Simulation summary

r2SCAN run on Fe1 Ni2 Te1 (No. 63) finished: formation energy = -0.07 eV/atom
r2SCAN run on C6 Fe1 Mn2 N6 (No. 162) finished: formation energy = 0.01 eV/atom
r2SCAN run on Ni2 Pt7 Rh7 Ta4 (No. 123) finished: formation energy = -0.56 eV/atom
r2SCAN run on Mg1 Os1 Si2 Sr2 (No. 129) finished: formation energy = -0.45 eV/atom
r2SCAN run on Cu1 Ni2 Se6 (No. 14) finished: formation energy = -0.26 eV/atom
r2SCAN run on Mn2FeAlC (P4/mmm) finished: formation energy = -0.14 eV/atom
r2SCAN run on Y19Hf2N23 (P4/mmm) finished: formation energy = -1.84 eV/atom
PBEsol run on ScHf6TaGe16 (C2) finished: formation energy = -0.53 eV/atom
B3LYP run on Be1 Ca1 Cd11 O24 Zn11 (No. 1) finished: formation energy = -1.52 eV/atom
r2SCAN+rVV10 run on ordered GeTa0.5Nb1.5Te4 (No. 1) finished: formation energy = -0.52 eV/atom
r2SCAN run on In4GaO6(PO4) (P-1) finished: formation energy = -1.99 eV/atom
r2SCAN run on AgInSnSe2S2 (Imma) finished: formation energy = -0.53 eV/atom
r2SCAN+rVV10 run on Cd1 In2 Se4 (No. 111) finished: formation energy = -0.71 eV/atom
r2SCAN+rVV10 run on Sr2Rh2Zn (P-3m1) finished: formation energy = -0.27 eV/atom
r2SCAN run on Li2 Rh1 Zn1 (No. 216) finished: formation energy = -0.29 eV/atom
r2SCAN+rVV10 run on Ge1 Li10 Se12 Si4 Te4 Zn1 (No. 5) finished: formation energy = -0.88 eV/atom